DFT results

- near-interfacial H_i defect in an a-SiO2/a-InGaZnO4 stack, on the a-InGaZnO4 side, 3.5 Å from interface 1, bonds: 1 O at charge +1, 1 Ga at charge -1: TASK (remark: one site in one model; one charge is only metastable; the glass itself may hold the carrier; its depth differs with its charge; the same calculation in HSE06 missed its lab check) Et − Ev (+1/-1), a-InGaZnO4 2.77 eV